Calculated properties

| Formula | System | Functional | Remark | Defect binding energy (positive if binding is favorable) relative to H_i placed 6.5 Å inside the Si, with the Fermi energy at the VBM of Si [eV] | Hydrogen binding energy relative to its interstitial position 6.5 Å into the silicon (Fermi energy at the centre of the Si band gap, positive if favourable) [eV] | E_b (relative to H_i at 6.5 Å depth in Si, E_F = E_C of Si, positive if bound) [eV] |
|---|---|---|---|---|---|---|
| Si dangling bond (backed by two Si and one O) with added H near the interface of HfO2/nitrided SiO2 on Si(001) | bottom interface Si(001)/SiO2, no. 4, 0.4 Å on the Si side | HSE | one site in one model; a lower structure may be missing; this method missed its lab check | 1.97 | 2.77 | 2.56 |